initially bare Si(100), with buckled dimers (p(2×2)), after adsorbing 13.5 H per nm², removal of one surface atom as SiH3(g), 1.18 nm² cell; RPBE//r2SCAN+rVV10 (remark: not checked against measurements; a rebuilt layer, which a real surface needn't reach; an upper bound); lowest removal energy found among the sites, with any ligands supplied by the surface: 2.61 eV